DFT results

With r2SCAN meta-GGA, we obtain for Ba2 Nb1 O6 Tl1 (I4/m) (remark: doubtful) a harmonic mean of the directional hole effective masses of 0.761 mₑ.

With DFT-LDA, we obtain for C7H11NO4 (P2_1) (at a pressure of 2 GPa) a harmonic mean of the directional hole effective masses of 2.604 mₑ.

Calculations on C8H12S4 (P-1) (at a pressure of 0.5 GPa) with HSE06+D3 (remark: doubtful) yield a harmonic mean of the directional hole effective masses of 2.074 mₑ.

With GGA-PBEsol, we obtain for Ag1 As1 Na2 S4 (Pmn2_1) a harmonic mean of the directional hole effective masses of 1.094 mₑ.

Calculations on C10H9IN2O (P-1) with MS-B86bl (remark: doubtful) yield a harmonic mean of the directional hole effective masses of 4.415 mₑ.

Calculations on Al2 Mg1 O4 (R3m) (-3.6% [11-20] uniaxial strain, lateral dimensions fixed) with HSEsol (remark: doubtful) yield a harmonic mean of the directional hole effective masses of 1.676 mₑ.

With r2SCAN meta-GGA, we obtain for As1 Cd1 Sb1 Si1 (I2_12_12_1) a harmonic mean of the directional hole effective masses of 0.107 mₑ.

Calculations on SrTiN2O8 (C2/c) (-3.6% biaxial strain in the (100) plane, other dimensions held) with r2SCAN meta-GGA (remark: doubtful) yield a harmonic mean of the directional hole effective masses of 1.490 mₑ.

With PBEsol+D3(BJ), we obtain for I4 Li2 Mg1 (Cmmm) (remark: doubtful) a harmonic mean of the directional hole effective masses of 0.734 mₑ.

Calculations on Sr3Sb2O4Te2 (R-3m) with DFT-LDA yield a harmonic mean of the directional hole effective masses of 0.237 mₑ.

With r2SCAN+D3(BJ)-ATM, we obtain for C2H6IP (Pbca) (remark: doubtful) a harmonic mean of the directional hole effective masses of 7.473 mₑ.

Calculations on Ag1 Lu1 S2 (I4_1md) with r2SCAN meta-GGA yield a harmonic mean of the directional hole effective masses of 0.560 mₑ.